Calculated properties

We ran rVV10 on TiMoSe4 (space group P-6m2) and found that its lowest ω_opt(Γ) (< 0 if imaginary) is 21.37 cm⁻¹. We ran DFT (r2SCAN) on hexagonal Ni3In2Ge (space group P6/mmm) (-0.8% (11-20) biaxial strain) and found that its lowest ω_opt(Γ) (< 0 if imaginary) is -39.02 cm⁻¹. When AlB2-type ScB2 (space group P6/mmm) (+1.6% (0001) biaxial strain) is calculated with HSE12s, the lowest ω_opt(Γ) (< 0 if imaginary) is 416.0 cm⁻¹. When trigonal ZrPt3S8 (space group P-3m1) is calculated with PET-OMat-S+D3(BJ) (machine-learned potential), the lowest ω_opt(Γ) (< 0 if imaginary) is -110.2 cm⁻¹. When rhombohedral ZrSi5N8 (space group R-3m) is calculated with PET-MAD-S 1.6+D3(BJ) (machine-learned potential), the lowest ω_opt(Γ) (< 0 if imaginary) is 117.8 cm⁻¹, the lattice thermal conductivity at 300 K, averaged over x, y and z is 10.66 W/(m·K), the 300 K lattice thermal conductivity (LTC) transverse to the c axis is 8.170 W/(m·K), the κL,c(300 K) is 15.64 W/(m·K) and the isotopically pure lattice thermal conductivity κ_pure at 300 K, averaged over x, y and z is 10.82 W/(m·K). We ran DFT (r2SCAN) on Zr3Sn (space group Cmcm) and found that its lowest ω_opt(Γ) (< 0 if imaginary) is 83.42 cm⁻¹. We ran r2SCAN+D3(BJ) on beta-GaSe (space group P63/mmc) (+1% biaxial strain in the (10-10) plane) and found that its lowest ω_opt(Γ) (< 0 if imaginary) is 15.84 cm⁻¹. We ran DFT (r2SCAN) on orthorhombic Ca2PtO4 (space group Imma) and found that its lowest ω_opt(Γ) (< 0 if imaginary) is 123.1 cm⁻¹, its lattice thermal conductivity at 300 K, averaged over x, y and z is 13.59 W/(m·K) and its isotopically pure lattice thermal conductivity κ_pure at 300 K, averaged over x, y and z is 13.70 W/(m·K). When monoclinic Ag2PbGeS2Se2 (space group C2) is calculated with DFT (PBEsol), the lowest ω_opt(Γ) (< 0 if imaginary) is 30.01 cm⁻¹. When triclinic CuO2F6 (space group P-1) (at 1 gigapascals) is calculated with r2SCAN+D3(BJ), the lowest ω_opt(Γ) (< 0 if imaginary) is 73.59 cm⁻¹. When rhombohedral Cr3N2 (space group R-3m) is calculated with DFT (PBEsol), the lowest ω_opt(Γ) (< 0 if imaginary) is 176.5 cm⁻¹. When orthorhombic ordered Mg0.2Cd0.2Zn0.6Se (space group Imm2) is calculated with PET-MAD-S 1.6 (machine-learned potential), the lowest ω_opt(Γ) (< 0 if imaginary) is 40.01 cm⁻¹, the lattice thermal conductivity at 300 K, averaged over x, y and z is 7.952 W/(m·K) and the isotopically pure lattice thermal conductivity κ_pure at 300 K, averaged over x, y and z is 8.293 W/(m·K). When tetragonal FeAu3 (space group I4/mmm) is calculated with DFT (PBEsol), the lowest ω_opt(Γ) (< 0 if imaginary) is 94.82 cm⁻¹. We ran DFT (PBEsol) on monoclinic CuAl5 (space group P2/m) and found that its lowest ω_opt(Γ) (< 0 if imaginary) is 69.15 cm⁻¹. When cubic Ti3Ge (space group Pm-3n) is calculated with SevenNet-l3i5 (machine-learned potential), the lowest ω_opt(Γ) (< 0 if imaginary) is 140.6 cm⁻¹. We ran DFT (r2SCAN) on orthorhombic ordered RbLiTe0.5Se0.5 (space group Imma) (uniaxial [001] strain of +2%, laterally clamped) and found that its lowest ω_opt(Γ) (< 0 if imaginary) is 54.56 cm⁻¹, its mean electronic dielectric constant ε∞ is 3.906 and its n_avg (long-wavelength limit, mean over directions) is 1.976.